Calculated properties

[r2SCAN meta-GGA] H at the Σ9 (221)[1-10] symmetric tilt grain boundary in fcc Ir, 1.13 solute atoms per nm² (remark: this method missed its lab check): segregation energy from its most stable site in bulk Ir (negative if bound) (most stable site) = -0.88 eV